GGA-PBEsol predicts that AlLiSe4Zn2 [I-4] (remark: without LO-TO splitting) has a highest phonon wavenumber at q = 0 (without LO–TO splitting) of 384 1/cm.

DFT-LDA predicts that Cd2CuInSe4 [Cm] (remark: without LO-TO splitting) has a highest phonon wavenumber at q = 0 (without LO–TO splitting) of 212 1/cm.

PET-OMat-S (machine-learned potential) gives Pb5SSe3Te [I4mm] (remark: without LO-TO splitting) a highest phonon wavenumber at q = 0 (without LO–TO splitting) of 188 1/cm.

r2SCAN meta-GGA predicts that WPt3 [P4/mmm] (remark: without LO-TO splitting) has a highest phonon wavenumber at q = 0 (without LO–TO splitting) of 193 1/cm.

SevenNet-0+D3(BJ) (machine-learned potential) predicts that InPO4 [I-4] (remark: without LO-TO splitting) has a highest phonon wavenumber at q = 0 (without LO–TO splitting) of 975 1/cm.

rev-vdW-DF2 gives zirconium trisulfide (ZrS3) [P2_1/m] (+2.25% uniaxial strain along [100], other dimensions held) (remark: without LO-TO splitting) a highest phonon wavenumber at q = 0 (without LO–TO splitting) of 506 1/cm. Measurements on unstrained ZrS3 (P21/m) find a highest zone-centre phonon of 529 cm⁻¹ (298 K, Ag mode, Raman).

HISS gives Al2AsP [P3m1] (on the lattice of Ga2PAs) (remark: without LO-TO splitting) a highest phonon wavenumber at q = 0 (without LO–TO splitting) of 490 1/cm.

PET-OMat-S (machine-learned potential) predicts that Al4NiSi [P4/mmm] (remark: without LO-TO splitting) has a highest phonon wavenumber at q = 0 (without LO–TO splitting) of 327 1/cm.

r2SCAN meta-GGA predicts that Cu2IrZn [P4/mmm] (remark: without LO-TO splitting) has a highest phonon wavenumber at q = 0 (without LO–TO splitting) of 239 1/cm.

HSE06 hybrid DFT predicts that Cs5FH4 [C2/m] (remark: without LO-TO splitting) has a highest phonon wavenumber at q = 0 (without LO–TO splitting) of 653 1/cm.

SevenNet-l3i5 (machine-learned potential) predicts that CaSe2Sn [P4/mmm] (remark: without LO-TO splitting) has a highest phonon wavenumber at q = 0 (without LO–TO splitting) of 163 1/cm.

GGA-PBEsol predicts that SSe2Sn4Te [Cmmm] (remark: without LO-TO splitting) has a highest phonon wavenumber at q = 0 (without LO–TO splitting) of 160 1/cm.

PET-MAD-S 1.6 (machine-learned potential) predicts that GaLaSi2 [P-3m1] (remark: without LO-TO splitting) has a highest phonon wavenumber at q = 0 (without LO–TO splitting) of 342 1/cm.

LC-ωPBE predicts that AlGaIn2P3Sb [Cm] (+2% biaxial strain in the (001) plane) (remark: without LO-TO splitting) has a highest phonon wavenumber at q = 0 (without LO–TO splitting) of 403 1/cm.

GGA-PBEsol predicts that hcp cadmium [P6_3/mmc] (remark: without LO-TO splitting) has a highest phonon wavenumber at q = 0 (without LO–TO splitting) of 88 1/cm.

GGA-PBEsol gives Al3AsP2 [C222] (at 1.5 GPa) (remark: without LO-TO splitting) a highest phonon wavenumber at q = 0 (without LO–TO splitting) of 444 1/cm.